At the r2SCAN+rVV10 level, Pnma LaInO3(100) on I41/a BaWO4(001) shows an interface separation energy of 0.882 J/m², a shortest interatomic distance across the interface of 2.35 Å and an interfacial dipole of 0.304 eV. At the r2SCAN+rVV10 level, P-3m1 CaZn2As2(0001) on R-3c Al2O3(01-12), fit 2 shows an interface separation energy of 0.949 J/m², a shortest interatomic distance across the interface of 2.07 Å and an interfacial dipole of 0.351 eV. At the r2SCAN+rVV10 level, CaGa2As2(10-14) with a SrO2(001) overlayer shows an interface separation energy of 0.898 J/m², a shortest interatomic distance across the interface of 1.79 Å and an interfacial dipole of -0.0864 eV. At the r2SCAN+rVV10 level, WSe2(0001) with a FeSe2(001) overlayer shows an interface separation energy of 0.329 J/m², a shortest interatomic distance across the interface of 3.39 Å and an interfacial dipole of 0.110 eV. According to r2SCAN+rVV10, R-3m Sb(0001) on R-3 In6WO12(11-20) (remark: this method failed a lab check: work of separation) has an interface separation energy of 0.588 J/m². According to r2SCAN+rVV10, Al-terminated Ti2AlC(0001) (211 MAX structure) covered by Y(0001) has a work of interfacial separation per unit area of 2.66 J/m², a W_adh (upper limit 2 × metal surface energy) of 2.42 J/m², a Young–Dupré contact angle of 0 degrees and a vertical distance across the interface of 2.46 Å. At the r2SCAN+rVV10 level, Al-terminated Ti3AlC2(0001) (312 MAX structure) covered by Nb(110) shows a work of interfacial separation per unit area of 3.89 J/m², a W_adh (upper limit 2 × metal surface energy) of 3.89 J/m², a Young–Dupré contact angle of 55.2 degrees and a vertical distance across the interface of 2.27 Å. According to r2SCAN+rVV10, InS(010) with a BaF2(110) overlayer, fit 4 has an interface separation energy of 0.462 J/m², a shortest interatomic distance across the interface of 2.09 Å and an interfacial dipole of -2.29 eV. At the r2SCAN+rVV10 level, AgCl(110) with an InGaO3(11-20) overlayer shows an interface separation energy of 1.02 J/m², a shortest interatomic distance across the interface of 2.28 Å and an interfacial dipole of -0.948 eV. According to r2SCAN+rVV10, La2GeI2(0001) with a Zr5Ge3(0001) overlayer (remark: this method failed a lab check: work of separation) has an interface separation energy of 1.10 J/m². At the r2SCAN+rVV10 level, MoSe2(0001) with a ScN(100) overlayer shows an interface separation energy of 0.493 J/m², a shortest interatomic distance across the interface of 3.08 Å and an interfacial dipole of -0.359 eV. At the r2SCAN+rVV10 level, GaAs(110) with a MoO3(100) overlayer shows an interface separation energy of 0.411 J/m², a shortest interatomic distance across the interface of 2.01 Å and an interfacial dipole of 1.23 eV. At the r2SCAN+rVV10 level, F-43m AlP(110) on Cmc21 ZrGeTe4(010) shows an interface separation energy of 0.384 J/m², a shortest interatomic distance across the interface of 2.54 Å and an interfacial dipole of 0.361 eV. According to r2SCAN+rVV10, Cu6Sn5(001) with a ScB12(110) overlayer has an interface separation energy of 2.22 J/m², a shortest interatomic distance across the interface of 2.02 Å and a work function difference (ScB12 minus Cu6Sn5) of 0.858 eV. At the r2SCAN+rVV10 level, B6O(01-12) with a ferroelectric orthorhombic HfO2(210) overlayer shows an interface separation energy of 2.70 J/m², a shortest interatomic distance across the interface of 1.47 Å and an interfacial dipole of -2.06 eV. At the r2SCAN+rVV10 level, SrTiO3(110) with a ZnGeAs2(110) overlayer shows an interface separation energy of 1.09 J/m², a shortest interatomic distance across the interface of 1.87 Å and an interfacial dipole of 1.16 eV. According to r2SCAN+rVV10, Pm-3m TmTl(111) on P-3m1 MgBr2(0001) (remark: this method failed a lab check: work of separation) has an interface separation energy of 0.295 J/m². According to r2SCAN+rVV10, cubic GeTe(110) with a BaBiO3(10-1) overlayer has an interface separation energy of 1.38 J/m², a shortest interatomic distance across the interface of 1.76 Å and an interfacial dipole of 0.276 eV. At the r2SCAN+rVV10 level, Sr-terminated SrSnO3(010) (orthorhombic perovskite structure) covered by Ir(111) (remark: this method failed a lab check: a work of adhesion's change between two substrates) shows a work of interfacial separation per unit area of 0.930 J/m², a W_adh (upper limit 2 × metal surface energy) of 0.930 J/m² and a Young–Dupré contact angle of 133 degrees. At the r2SCAN+rVV10 level, Ho2O2Se(0001) with a ZrCl2(0001) overlayer shows an interface separation energy of 0.306 J/m², a shortest interatomic distance across the interface of 3.20 Å and an interfacial dipole of -0.210 eV. According to r2SCAN+rVV10, Fm-3m ZrO2(110) on F-43m CuCl(110) has an interface separation energy of 1.16 J/m², a shortest interatomic distance across the interface of 1.87 Å and an interfacial dipole of -1.48 eV. At the r2SCAN+rVV10 level, CaI2(0001) with a GaP(111)B overlayer shows an interface separation energy of 0.203 J/m², a shortest interatomic distance across the interface of 2.99 Å and an interfacial dipole of 0.925 eV. According to r2SCAN+rVV10, MoSe2(0001) with a CaS(100) overlayer has an interface separation energy of 0.349 J/m², a shortest interatomic distance across the interface of 3.58 Å and an interfacial dipole of -0.0933 eV. At the r2SCAN+rVV10 level, AgBr(111) with a CaMg2N2(0001) overlayer shows an interface separation energy of 0.867 J/m², a shortest interatomic distance across the interface of 2.21 Å and an interfacial dipole of -1.88 eV.